Computed values

CdO4Zn3 (Cm), P1 order with 46% unlike pairs
functional: DFT (PBE)
remark: doubtful: it includes the strain energy of another functional's geometry
energy relative to the ordered Cm structure: -8.361 meV/atom

C2NbTa (C2/m), R-3m order
functional: r²SCAN+SOC
remark: doubtful: it includes the strain energy of another functional's geometry
energy relative to the ordered Cm structure: -1.911 meV/atom

TaNb3P4 (P1), P1 order with 50% unlike pairs
functional: DFT (PBE)
energy relative to the ordered Cm structure: 0.039 meV/atom

AlGaInSb3 (P1), P1 order with 62% unlike pairs
functional: RPBE
remark: doubtful: it includes the strain energy of another functional's geometry
energy relative to the ordered Cm structure: 0.533 meV/atom

Sc2GeSiO7 (C2/m), C2/m order with 0% unlike pairs
functional: rigid-ion Morse (force field)
energy relative to the ordered Cm structure: 6.987 meV/atom

AlGaIn2N4 (P1), P1 order with 67% unlike pairs
functional: DFT (PBEsol)
energy relative to the ordered Cm structure: -0.032 meV/atom

SSe3W2 (R3m)
functional: DFT (LDA)
remark: doubtful: it includes the strain energy of another functional's geometry
energy relative to the ordered Cm structure: 0.117 meV/atom